DFT results

Crystal	Symmetry	Case	Theory	Remark	Result
Cd₂Hg₂ZnSe₅	No. 8	-1.5% biaxial strain parallel to (001)	r²SCAN	-	lowest optical phonon at the zone centre (negative if imaginary) 17.34 cm⁻¹
Ca₄BiS₂I	No. 139	-	HSE06	-	mean electron effective mass 0.31 electron masses
Mo₃V	No. 63	-	MACE-MPA-0 (machine-learned potential)	-	shear modulus (Hill average) 98.79 GPa; Young's modulus (Hill average) 266.6 GPa; Poisson's ratio (Hill average) 0.349; longitudinal speed of sound in a polycrystal 6.789 km/s; transverse speed of sound in a polycrystal 3.268 km/s; elastic Debye temperature 441.5 K
CrZrCN	No. 160	-	HSE06	not the ground state	transverse speed of sound in a polycrystal 5.293 km/s; elastic Debye temperature 784.3 K
Na₃ScCl₆	No. 148	-	r2SCAN+D3(BJ)-ATM	-	computed band gap 4.57 eV
InAl₂N₃	No. 156	P = 4.5 GPa	r²SCAN	-	change in volume -2.352 %
TaCoAl	No. 74	-	MACE-MPA-0 (machine-learned potential)	-	volume 14.0 Å³ per atom
Ba₄N₂HCl	No. 166	-	DSH	-	computed smallest direct gap 2.867 eV
CaInVF₆	No. 149	uniaxially strained by -2.25% along [0001], zero transverse strain	HSE06	without LO-TO splitting	highest zone-center phonon frequency 507 cm⁻¹
RuRh₄Ti₅	No. 123	-	HSE06	-	formation energy -0.90 eV per atom
Ag₃HF₂	No. 164	-	r²SCAN	-	volume 12.9 Å³ per atom
GaAlP₂	No. 25	-	r2SCAN+D3(BJ)-ATM	-	lowest optical phonon at the zone centre (negative if imaginary) 83.12 cm⁻¹; mean electronic relative permittivity 8.260; long-wavelength refractive index (mean over directions) 2.874
Ca₅Se₄Te	No. 87	-2% biaxial strain parallel to (001)	r2SCAN+D3(BJ)-ATM	-	energy relative to the unstrained cell 9.384 meV/atom; mean in-plane stress, positive in tension -2.938 GPa
CaCu2SiTe4	I-42m	-	evGW0@r2SCAN	doubtful: the k-mesh, or the interpolation on it, may be too coarse	computed band gap 1.66 eV
Ga₂AlBP₄	No. 160	-0.75% biaxial strain parallel to (112̄0)	PET-OMat-S (machine-learned potential)	-	volume 18.3 Å³ per atom
GaAl2BSb4	Pm	-	r2SCAN+SOC	-	hole mass (harmonic mean over directions) 0.118 m_e
AgCuIn₂Te₄	No. 121	+2% biaxial (001) strain at constant perpendicular cell length	PET-OMat-S (machine-learned potential)	without LO-TO splitting	highest zone-center phonon frequency 154 cm⁻¹
TiNbWN₃	No. 174	-	MS-B86bl	-	density of states within about 0.2 eV of the Fermi level 0.062 states/eV per atom
Fe₂CoPtNi₂	No. 99	-2.4% biaxial strain parallel to (110)	PET-OMat-S (machine-learned potential)	-	energy relative to the unstrained cell 9.101 meV/atom; mean in-plane stress, positive in tension -5.571 GPa
Cs₂Cd₂SSe₂	No. 12	-1% biaxial strain parallel to (100)	GW (G0W0@r2SCAN)	-	computed band gap 2.68 eV
BaPt3	R-3m	-	HSE06	without LO-TO splitting	highest zone-center phonon frequency 158 cm⁻¹
CaCuAl₄Ge₂	No. 166	same cell size and shape as CaAuAl₄Ge₂	r²SCAN	-	lowest optical phonon at the zone centre (negative if imaginary) 79.93 cm⁻¹
MgCdZn₂S₄	No. 121	-	PET-MAD-S 1.6+D3(BJ) (machine-learned potential)	-	elastic constant C44 34.13 GPa; Poisson's ratio (Hill average) 0.342; longitudinal speed of sound in a polycrystal 5.137 km/s; transverse speed of sound in a polycrystal 2.517 km/s; elastic Debye temperature 303.4 K
Ba₃FeBi₂O₉	No. 164	sheared by +2.25% between the [112̄0] and [11̄00] axes	r²SCAN	without LO-TO splitting	highest zone-center phonon frequency 564 cm⁻¹